Compound; Space group; Method; Result
In2GaAlSb2P2; P1, No. 1; DFT (r2SCAN); average bond length from Sb to its 4 closest atoms 2.731 angstrom
CuSbS4; C2/c, No. 15; r²SCAN+D3(BJ); average bond length from Sb to its 4 closest atoms 2.352 angstrom
RbSbO2; C2/c; DFT (r2SCAN); average bond length from Sb to its 4 closest atoms 2.077 angstrom
MgSbAs; I212121, No. 24; hybrid DFT (HSE06); average bond length from Sb to its 4 closest atoms 2.765 angstrom
B5P2AsSb2; C2, No. 5; DFT (r2SCAN); average bond length from Sb to its 4 closest atoms 2.245 angstrom
InGa4Sb2P3; Cm, No. 8; DFT (r2SCAN); "average bond length from Sb to its 4 closest atoms 2.638 angstrom; average bond length from P to its 4 closest atoms 2.441 angstrom"
La2Co4SbAs3; Amm2; DFT (r2SCAN); average bond length from Sb to its 4 closest atoms 2.500 angstrom
GaAl3Sb3As; Pmm2, No. 25; DFT (r2SCAN); average bond length from Sb to its 4 closest atoms 2.658 angstrom